formula	space group	system	method	remark	mean electron effective mass [m_e]
orthorhombic YScAl₂N₄	Pmm2	biaxially strained by -3% in the (001) plane	DFT (PBE)	doubtful	0.33